{"compound": "TiN(100) surface carrying 8.4 adsorbed iodine atoms per nm², with no adsorbates beforehand", "system": "0.71 nm^2 surface supercell", "method": "r2SCAN+rVV10", "remark": "from a provisional projection", "mean I-Ti ICOHP (added I bonded to 1 Ti) [eV]": -2.12, "mean I-Ti bond order ICOBI (added I bonded to 1 Ti)": 0.45}